Calculated properties

Formula, System, Functional, Remark, Segregation energy relative to a substitutional site in bulk Cu (negative = favorable segregation) [eV]
Zr at the Σ11 (332)[1-10] symmetric tilt grain boundary of fcc Cu, "substituting for Cu 3.3 Å from the boundary plane, one solute atom per 1.20 nm²", r²SCAN, this method missed its lab check, -0.21
Zr at the coherent Cu(111)–2 ML h-BN interface, "substituting on the most compressed Cu site, one solute atom per 0.66 nm², matched at 1:1 surface cells, rotated by 0°, BN strained by 0.7% and 0.7%", r2SCAN+rVV10, "not checked against measurements; an idealized interface, with no sites tried inside the BN", -0.15
Zn segregated to the coincidence interface between Cu(111) and C-terminated 3C-SiC(-1-1-1), "substituting on the most compressed Cu site, one solute atom per 0.72 nm², matched at 13:9 surface cells, rotated by 13.9°, SiC strained by -1.4% and -1.4%", r²SCAN, "not checked against measurements; an idealized interface, with no sites tried inside the SiC", -0.07
interfacial P at coincident Cu(111)/w-AlN(000-1) (N-terminated), "substituting on the most compressed Cu site, one solute atom per 0.72 nm², matched at 13:9 surface cells, rotated by 13.9°, AlN strained by -2.2% and -2.2%", r²SCAN, "not checked against measurements; an idealized interface, with no sites tried inside the AlN; the cell's two interfaces act on each other across the thin layer", -0.39